Crystal & Symmetry & Method & Result \\
\hline
Sc$_{4}$VMo$_{7}$B$_{8}$C$_{4}$ & Amm2 & r²SCAN & ρ 6.56 g/cm3; energy above the lowest-energy combination of other phases -5 meV atom⁻¹; atomization energy per atom 6.49 eV/atom; DOS at the Fermi level 0.36 per eV per atom \\
Be3ZnGe4As8 & P-4 & r²SCAN & ρ 4.98 g/cm3; energy above the lowest-energy combination of other phases 10 meV atom⁻¹; atomization energy per atom 3.44 eV/atom \\